Q: What does rev-vdW-DF2 give for an adlayer of SiCl on Ni(111) (0.85 nm² cell) (remark: at best metastable in rev-vdW-DF2; a forced packing, past saturation)?
A: The electron work function at a surface coverage of 13.0 nm⁻² is 5.20 eV and the q_Bader per adsorbate (average, 13.0 nm⁻²) is 0.28 e.

Q: What does rev-vdW-DF2 give for NH3 adsorbed on Al-terminated γ-TiAl(110) (A = 1.37 nm²) (remark: the program warned about an electronic state)?
A: The electron work function at a surface coverage of 6.6 nm⁻² is 2.15 eV and the q_Bader per adsorbate (average, 6.6 nm⁻²) is -0.20 e.

Q: What does rev-vdW-DF2 give for atomic nitrogen adsorbed as a layer on Al/Ir-terminated IrAl(110) (A = 1.02 nm²)?
A: The electron work function at a surface coverage of 1.0 nm⁻² is 5.14 eV, the q_Bader per adsorbate (average, 1.0 nm⁻²) is -1.67 e, the electron work function at a surface coverage of 3.9 nm⁻² is 5.21 eV and the q_Bader per adsorbate (average, 3.9 nm⁻²) is -1.68 e.

Q: What does rev-vdW-DF2//r2SCAN+rVV10 give for initially bare Cu(111), after adsorbing 9.1 F per nm² (0.66 nm² cell) (remark: r2SCAN+rVV10 missed its lab check on level shifts)?
A: The WF is 6.90 eV and the work function shift with respect to the unmodified surface is 1.84 eV.